DFT results

Formula, Symmetry, Case, Method, Remark, ΔE relative to the Cm ordered structure (54% unlike pairs) [meV atom⁻¹]
In8P3Sb5, "Cm, #8", "Cm configuration, 46% heteroatomic pairs", MS-B86bl, doubtful: it includes the strain energy of another functional's geometry, 13.03